{"formula": "surface reaction SiF₂CH₃* → SiFCH₃* + F* on the Ni-terminated δ-Ni₂Si(100) surface (axes b < a < c)", "xc": "harmonic transition-state theory on RPBE//rev-vdW-DF2", "log10 kf(200 °C) in s⁻¹": 3.2, "log10 kf(300 °C) in s⁻¹": 5.0, "log10 kf(400 °C) in s⁻¹": 6.2, "log10 of the reverse reaction rate per site in s⁻¹ at unit coverages and 300 °C": 11.2}
{"formula": "the reaction cyclo[CCCH2CH2CCHCH2CH]* + O* → cyclo[CCCH2CH2CCCH2CH]* + OH* on Ru(0001)", "xc": "harmonic transition-state theory on RPBE//rev-vdW-DF2", "log10 of the forward rate constant in s⁻¹ at 200 °C, per site at unit coverages": -0.4, "log10 of the forward rate constant in s⁻¹ at 300 °C, per site at unit coverages": 2.0, "log10 of the forward rate constant in s⁻¹ at 400 °C, per site at unit coverages": 3.7, "log10 of the reverse reaction rate per site in s⁻¹ at unit coverages and 300 °C": 4.4}
{"formula": "surface reaction CHC(C)O_ads → CCO_ads + CH_ads over Mo(110)", "xc": "harmonic transition-state theory on r2SCAN+rVV10//rev-vdW-DF2", "remark": "the same calculation in rev-vdW-DF2 missed its lab check on barriers", "log10 kf(200 °C) in s⁻¹": 8.0, "log10 kf(300 °C) in s⁻¹": 8.9, "log10 kf(400 °C) in s⁻¹": 9.6, "log10 of the reverse reaction rate per site in s⁻¹ at unit coverages and 300 °C": 0.3}
{"formula": "*NO → *N + *O on Ir(111), O precoverage 9.7 atoms/nm²", "case": "1.03 nm² cell", "xc": "harmonic transition-state theory on r2SCAN+rVV10//rev-vdW-DF2", "remark": "the same calculation in rev-vdW-DF2 missed its lab check on clean surfaces' barriers; the layer rearranges into a higher form than its reference, and a lower one may exist; the barrier may be too high, as the path starts above the reactants' lowest state; the search may have missed a lower arrangement of the layer", "log10 kf(200 °C) in s⁻¹": -12.0, "log10 kf(300 °C) in s⁻¹": -7.8, "log10 kf(400 °C) in s⁻¹": -4.8, "log10 of the reverse reaction rate per site in s⁻¹ at unit coverages and 300 °C": -0.5}